Crystal	Space group	Case	Theory	Remark	Result
SrNiO₃	No. 186	(101̄0) surface plane, 13.9 Å thick film	DFT-PBEsol	-	conduction band minimum below the vacuum level 3.1 eV
Mn₂Fe	No. 12	(100) surface plane, 17.3 Å thick film	DFT-HSE06	doubtful: it includes the strain energy of another functional's geometry	surface energy per unit area 3.3 J m-2
AgCu₂PS₄	No. 121	manganese-on-copper substitution (Mn(Cu)), sublattice concentration 1/8	vdW-DF-cx	doubtful: it includes the strain energy of another functional's geometry	substitution energy 0.5 eV
La2CoPtO6	P21/c	(010) surface, 5.8 Å film	DFT-PBEsol	-	average nearest-neighbor distance 1.988 Å; film thickness (nucleus to nucleus) 4.836 Å; minimum atomic pair distance r_min 1.752 Å
ZrSn4S2Se8	P3m1	Te substituting for Se (site 5 of 8), 1 in 24	r²SCAN+D3(BJ)	-	substitution energy 0.6 eV
Sc₂SbTe	No. 123	sulfur-on-tellurium substitution (S(Te)), sublattice concentration 1/8	DFT-r2SCAN	doubtful	N(E) within ~0.4 eV of E_F 0.464 states/eV per atom
Ti₃Fe₄P₄	No. 71	vanadium-on-titanium substitution (6-fold site), sublattice concentration 1/9	DFT-r2SCAN	-	a-axis lattice constant 3.548 Å; unit-cell parameter b 6.309 Å; cell length c 11.69 Å; average distance from the dopant site to its 6 nearest neighbors 2.549 Å; volumetric strain based on volume per atom -0.560 %
Co₃PtPd₂	No. 156	zinc-on-palladium substitution (Zn(Pd)) (site 1 of 2), with 25% zinc	DFT-r2SCAN	-	a-axis lattice constant 2.665 Å; cell length c 12.71 Å; average distance from the dopant site to its 12 nearest neighbors 2.646 Å; volumetric strain based on volume per atom -1.174 %
MgAu₂Sn	No. 225	(110) surface plane, 7.1 Å thick film	DFT-r2SCAN	-	surface energy per unit area 0.5 J m-2
Sc5Pt4Ga	P4/mmm	(110) surface, 7.0 Å film	DFT-HSE06	-	work function 3.8 eV
SrTe	P63/mmc	(10-10) surface, 15.9 Å film	DFT-PBEsol	-	surface energy per unit area 0.5 J m-2
Cs₂SrZn₂S₄	No. 12	-	DFT-r2SCAN	doubtful	direction-averaged hole mass m_h (harmonic mean) 0.968 m_e